Simulation summary

BeGaAsTe [Pmn21] was studied in DFT-r2SCAN, where its mass per unit volume equals 5.15 g/cm^3, its E_hull (compound itself excluded from the hull) equals 11 meV atom⁻¹ and its cohesive energy per atom equals 3.39 eV per atom.